formula  space group  case  method  remark  result
triclinic Ge15C  P1  neutral vacant Ge site (site 2 of 15), 32-atom supercell  SCAN  -  average DOS within approximately ±0.4 eV of the Fermi level 0.182 states/eV per atom
Rh2O3(II)-type Al2O3  -  Ni on the Al site, substitution level 1/16  DFT-HSE06  -  substitution energy 5.37 eV
rhombohedral In6AlP7  R3m  Zn on the In site (site 4 of 6), doped with 16.7% zinc  DFT-r2SCAN  -  theoretical maximum gap around the Fermi energy 0.951 eV; theoretical energy of the lowest unoccupied state relative to the highest occupied state 0.000 eV
rhombohedral Na2ScAgF6  R3  H on the F site (4-fold site), substitution level 1/24  DFT-HSE06  -  theoretical maximum gap around the Fermi energy 4.680 eV; theoretical energy of the lowest unoccupied state relative to the highest occupied state 4.680 eV
monoclinic Ba2ScP2  C2/c  As on the P site, substitution level 1/12  DFT-PBEsol  -  average DOS within approximately ±0.4 eV of the Fermi level 0.590 states/eV per atom
cubic Ag3AsO4  P-43n  W on the As site, substitution level 1/4  DFT (LDA)  -  average DOS within approximately ±0.4 eV of the Fermi level 0.054 states/eV per atom
MnPd4Cu4  -  (110) film, about 11 Å thick (on the ordered crystal's own axes)  DFT-r2SCAN  -  average DOS within approximately ±0.2 eV of the Fermi level 0.371 states/eV per atom; degree of spin polarisation around EF -12.96 %; maximum site-projected spin moment 4.051 μ_B
monoclinic ordered Mg0.25Zn0.5Hg0.25S0.25Te0.75  Pm  -  SOGGA  -  bulk modulus K 48 GPa
Sr7Au3  P63mc  Ba substituting for Sr (site 1 of 3), 3.57% Ba  r2SCAN+SOC  -  average DOS within approximately ±0.4 eV of the Fermi level 0.793 states/eV per atom
orthorhombic ordered Sn0.5GeSi1.5N4  Imm2  neutral vacant N site (next to 1 Ge and 3 Si), pure-element reservoirs, 28-atom supercell  DFT (LDA)  doubtful: it includes the strain energy of another functional's geometry  E_form 4.64 eV
trigonal ordered W0.5Mo0.5SiC2  P3m1  -  optB88-vdW  doubtful: it includes the strain energy of another functional's geometry  formation energy per atom 0.13 eV atom⁻¹
tetragonal Sc2ZrAl5  I4/mmm  -  SevenNet-0 (machine-learned potential)  without LO-TO splitting  highest-frequency Γ mode without LO–TO splitting 258 cm^-1
tetragonal LaRuIrGa2(100) surface  I-4m2  8.7-Å-thick slab  DFT-PBEsol  -  γ_surf 1.80 J/m2
Nb4W2Mo3  P-3m1  Zr substituting for Nb (14-fold site), 1 in 16  DFT-r2SCAN  -  unit-cell parameter a 4.553 Å; unit-cell parameter c 8.385 Å; average of the 14 shortest interatomic distances from the doping site 3.005 Å; relative change in mean atomic volume 0.529 %
orthorhombic GaAl5Sb6  Pmm2  -  DD-PBE0  -  theoretical maximum gap around the Fermi energy 1.385 eV; theoretical energy of the lowest unoccupied state relative to the highest occupied state 1.385 eV
Al4Se3S3  Cm  -  rVV10  -  bulk modulus K 40 GPa
Pd9Cu2Bi  P4/mmm  neutral Pd vacancy (site 3 of 4), 24-atom cell, from the pure elements  r2SCAN+D3(BJ)  -  E_form 1.32 eV
β-B3Si  -  S on the B site (site 2 of 4), substitution level 1/48  DFT-HSE06  -  substitution energy 4.86 eV
tetragonal MoNi2Cu  P4/mmm  Zn on the Ni site, substitution level 1/16  r2SCAN+rVV10  -  average DOS within approximately ±0.4 eV of the Fermi level 0.709 states/eV per atom
cubic Nb3Al2C  P4132  -  DFT-r2SCAN  -  unit-cell parameter a 7.095 Å; mass density 6.411 g/cm^3; average nearest-neighbour interatomic distance 2.354 Å; shortest interatomic distance 2.218 Å
trigonal LiMn3S4F2  P-3m1  Se on the S site (3-fold site), substitution level 1/12  mBEEF  doubtful: it includes the strain energy of another functional's geometry  substitution energy 0.20 eV
rhombohedral K3YCl6  R-3  -  r2SCAN+rVV10  -  theoretical maximum gap around the Fermi energy 5.926 eV; theoretical energy of the lowest unoccupied state relative to the highest occupied state 5.926 eV
Y3RhSi3  P-1  Pt substituting for Rh, 1 in 4  DFT-HSE06  -  average DOS within approximately ±0.4 eV of the Fermi level 0.438 states/eV per atom
rhombohedral Nb3WVC5  R3m  neutral vacant C site (site 5 of 5), 40-atom supercell  r2SCAN-L  -  average DOS within approximately ±0.4 eV of the Fermi level 0.458 states/eV per atom